## MnGa2Se4 (manganese gallium selenide) (space group I-42m), -1.6% (001) biaxial strain
SevenNet-0 (machine-learned potential) results
E_strain: 2.442 meV atom⁻¹
mean in-plane normal stress in the tension-positive convention: -0.964 GPa

## CaF2-type cobalt disilicide, under uniaxial strain of +2% in the [111] direction, other dimensions fixed
GFN1-xTB (tight binding) results
E_strain: 4.048 meV atom⁻¹
uniaxial stress (tension positive): 4.434 GPa

## AgCrSeTe (space group R3m), +1.5% (0001) biaxial strain
MS2 results
remark: doubtful: it includes the strain energy of another functional's geometry
E_strain: 0.965 meV atom⁻¹

## InGaAlP3 (space group P3m1), -1% (0001) biaxial strain
AM05 results
E_strain: 2.380 meV atom⁻¹
mean in-plane normal stress in the tension-positive convention: -1.705 GPa

## Ir5Sn7 (space group I4mm), -3% (001) biaxial strain
GGA-PBE results
E_strain: 34.41 meV atom⁻¹
mean in-plane normal stress in the tension-positive convention: -9.621 GPa

## monoclinic sodium carbonate, +1.2% (001) biaxial strain
MACE-MPA-0 (machine-learned potential) results
E_strain: 1.148 meV atom⁻¹
mean in-plane normal stress in the tension-positive convention: 1.229 GPa

## Cd3STe2 (space group I-4m2), (100) biaxial strain, ε∥ = +2%, ε⊥ = 0
PET-OMAD-S (machine-learned potential) results
E_strain: 7.648 meV atom⁻¹
mean in-plane normal stress in the tension-positive convention: 1.913 GPa

## ordered In0.5Ga0.5P (space group Pmn21), [001]–[100] shear strain: +1.5%
GGA-PBEsol results
E_strain: 0.515 meV atom⁻¹
stress in shear: 0.486 GPa

## ordered InP0.75As0.25 (space group Cm), +0.5% (010) biaxial strain
GGA-PBEsol results
E_strain: 0.486 meV atom⁻¹
mean in-plane normal stress in the tension-positive convention: 0.614 GPa

## MgCd3Zn2S6 (space group P3m1), -1.5% [1-100] uniaxial strain
GGA-PBE results
E_strain: 0.990 meV atom⁻¹
uniaxial stress (tension positive): -0.836 GPa

## wurtzite aluminum antimonide, +0.5% (11-20) biaxial strain
GGA-PBEsol results
E_strain: 0.462 meV atom⁻¹
mean in-plane normal stress in the tension-positive convention: 0.538 GPa

## EuScMn4P4 (space group P2/m), +0.8% [010] uniaxial strain
SevenNet-0 (machine-learned potential) results
E_strain: 0.336 meV atom⁻¹
uniaxial stress (tension positive): 0.844 GPa

## cassiterite (tin dioxide), (001) biaxial strain, ε∥ = +2%, ε⊥ = 0
MACE-MPA-0 (machine-learned potential) results
E_strain: 10.48 meV atom⁻¹
mean in-plane normal stress in the tension-positive convention: 6.338 GPa

## hexagonal tungsten disilicide (space group P6222), -1% (11-20) biaxial strain
r2SCAN meta-GGA results
E_strain: 4.739 meV atom⁻¹
mean in-plane normal stress in the tension-positive convention: -5.738 GPa

## GeSSe, 2D slab, isotropic in-plane strain of -0.8%
PET-OMat-S (machine-learned potential) results
E_strain: 1.313 meV atom⁻¹
average in-plane stress σ2D (+ tensile, − compressive): -0.743 N/m

## Mo2NbN3 (space group P-6), +0.75% [0001] uniaxial strain
MACE-MPA-0 (machine-learned potential) results
E_strain: 0.454 meV atom⁻¹
uniaxial stress (tension positive): 1.784 GPa

## CdZn2O3 (space group Imm2), +0.75% (001) biaxial strain
r2SCAN meta-GGA results
E_strain: 0.333 meV atom⁻¹
mean in-plane normal stress in the tension-positive convention: 0.542 GPa

## Fe7Co (space group Im-3m), under uniaxial strain of -3% in the [110] direction, other dimensions fixed
MACE-MPA-0 (machine-learned potential) results
E_strain: 12.37 meV atom⁻¹
uniaxial stress (tension positive): -11.24 GPa

## ZrTaNb2N4 (space group P3m1), (0001) biaxial strain, ε∥ = +2.4%, ε⊥ = 0
SevenNet-l3i5 (machine-learned potential) results
E_strain: 27.69 meV atom⁻¹
mean in-plane normal stress in the tension-positive convention: 15.60 GPa

## CaMgAsI (space group Pmm2), (001) biaxial strain, ε∥ = +1.5%, ε⊥ = 0
PBE+D3 results
E_strain: 2.805 meV atom⁻¹
mean in-plane normal stress in the tension-positive convention: 0.842 GPa

## Co3NiSi8 (space group Cmmm), -4.5% (001) biaxial strain
GFN1-xTB (tight binding) results
E_strain: 44.40 meV atom⁻¹
mean in-plane normal stress in the tension-positive convention: -13.06 GPa

## NaMnAs (space group P4/nmm), +2.4% (110) biaxial strain
MACE-MPA-0+D3(BJ) (machine-learned potential) results
E_strain: 5.576 meV atom⁻¹
mean in-plane normal stress in the tension-positive convention: 1.927 GPa

## InAlO3 (space group R32), +2% (10-10) biaxial strain
SevenNet-l3i5+D3(BJ) (machine-learned potential) results
E_strain: 7.932 meV atom⁻¹
mean in-plane normal stress in the tension-positive convention: 5.847 GPa

## CdSeO4 (space group Cmcm), +0.75% uniaxial strain along [100]
SevenNet-l3i5 (machine-learned potential) results
E_strain: 0.219 meV atom⁻¹
uniaxial stress (tension positive): 0.610 GPa

## GaAl5N3P3 (space group Cm), -0.5% (001) biaxial strain
MACE-MPA-0 (machine-learned potential) results
E_strain: 0.353 meV atom⁻¹
mean in-plane normal stress in the tension-positive convention: -0.752 GPa

## SnO (space group Pmn21), +1.5% shear strain between [001] and [100]
PET-MAD-S 1.6+D3(BJ) (machine-learned potential) results
E_strain: 0.314 meV atom⁻¹
stress in shear: 0.374 GPa

## Sc2Ru3Ni3C2 (space group P-4m2), +2% biaxial strain in the (001) plane, other dimensions held
MACE-MPA-0 (machine-learned potential) results
E_strain: 13.52 meV atom⁻¹
mean in-plane normal stress in the tension-positive convention: 8.080 GPa

## ordered Ga0.75Al0.25N (space group P-43m), (001) biaxial strain, ε∥ = +2%, ε⊥ = 0
GGA-PBEsol results
E_strain: 11.04 meV atom⁻¹
mean in-plane normal stress in the tension-positive convention: 7.798 GPa

## MnFePtNi (space group Pmmm), under uniaxial strain of +3% in the [001] direction, other dimensions fixed
MACE-MPA-0 (machine-learned potential) results
E_strain: 8.625 meV atom⁻¹
uniaxial stress (tension positive): 6.946 GPa

## ordered Cd0.5Zn0.5O (space group R3m), +2% [0001] uniaxial strain
GGA-PBE results
E_strain: 2.425 meV atom⁻¹
uniaxial stress (tension positive): 2.802 GPa

## ordered Si0.5Ge0.25Sn0.25 (space group P-4m2), +1% (001) biaxial strain
revPBE results
E_strain: 1.721 meV atom⁻¹
mean in-plane normal stress in the tension-positive convention: 1.060 GPa

## ordered MnZr0.5Ti0.5O3 (space group R3), (0001) biaxial strain, ε∥ = +1.5%, ε⊥ = 0
GGA-PBE results
remark: doubtful: it includes the strain energy of another functional's geometry
E_strain: -25.69 meV atom⁻¹